DFT results

Crystal; System; Functional; ⟨S²⟩ value at R = 0.2 Å; ⟨S²⟩ value at R = 0.25 Å; ⟨S²⟩ value at R = 0.3 Å; ⟨S²⟩ value at R = 0.35 Å; ⟨S²⟩ value at R = 0.4 Å; ⟨S²⟩ value at R = 0.45 Å
an isolated pair of neutral O and Cs atoms; lowest electronic state found, spin-unrestricted; scalar-relativistic r2SCAN; 3.75; 3.75; 0.75; 0.75; 0.76; 0.76